DFT results

Ni3Se (Cmcm, #63) by AM05 -> density of states within about 0.2 eV of the Fermi level 1.128 states/eV per atom
Ba2LaAcO4Br2 (Amm2, #38), with the lattice vectors of Ba2LaAcO4I2 by HSE06 -> calculated smallest direct gap 4.437 eV, median energy of the optical transitions 9.384 eV
TiNb3Ga4 (Pmm2, #25), (001) biaxial strain, ε = +1% by r²SCAN -> volume 16.6 Å³/atom
Cu2ZnGeSe4 (copper zinc germanium selenide) (Pmn21, #31) by r²SCAN -> formation energy -0.43 eV/atom
Ca2CoZn2 (Immm, #71), with the lattice vectors of Ca2PdZn2 by r²SCAN -> density of states within about 0.2 eV of the Fermi level 0.580 states/eV per atom, spin polarisation near the Fermi level -10.14 %, largest spin moment on one atom 1.595 μB
Co4NiVS8 (R3m), +3% biaxial strain in the (0001) plane by HSE06 (remark: doubtful) -> magnetic moment 0.21 μB/atom
LaHfSbO6 (P312, #149) by BLYP -> lowest optical phonon at the zone centre (negative if imaginary) 88.20 cm⁻¹
KNaAl2Ge2 (P4mm, #99) by optB86b-vdW -> shear modulus (Hill average) 10.26 GPa, Young's modulus (Hill average) 27.53 GPa, elastic constant C11 50.94 GPa, elastic constant C12 46.11 GPa, elastic constant C13 15.50 GPa, elastic constant C33 30.94 GPa
Ti10ON (P-1, #2), uniaxially strained by +2% along [001] by PET-OMat-S (machine-learned potential) -> volume 15.2 Å³/atom
Ba2Ca2PBiS (I4mm) by HSE06 -> electron effective mass 0.26 m_e
IrSbTe (P213, #198), (111) biaxial strain, ε = -1% by PBEsol -> volume 21.6 Å³/atom
BaCuSF (barium copper sulfur fluoride) (P4/nmm, #129) by r2SCAN+D3(BJ) -> volume 18.6 Å³/atom
Ta2Au (I4/mmm, #139) by r²SCAN -> density of states within about 0.2 eV of the Fermi level 0.559 states/eV per atom, mean Fermi velocity 6.085 10⁵ m/s
WCl3 (tungsten(III) chloride) (Pm-3m, #221) by BEEF-vdW -> volume 27.8 Å³/atom
P8Se11O (P1, #1) by r2SCANh -> calculated band gap 2.61 eV
Mn2N (Pbcn), spins ferromagnetic by LDA -> density of states within about 0.4 eV of the Fermi level 1.078 states/eV per atom, spin polarisation near the Fermi level 10.03 %, largest spin moment on one atom 1.568 μB [observed: Mn2N (orthorhombic, Pbcn): ordered moment = 1.6 μB (for Mn, 120 K)]